Computed values

Task: estimate the ωB97X-D3(BJ) result for the reactant complex of the gas-phase ligand exchange CuI + AlH(CH3)2 → CuH + Al(CH3)2I (singlet).
Answer: Al-I distance (bond that the reaction forms) 2.79 Å and Al-I Mayer bond order (bond that the reaction forms) 0.47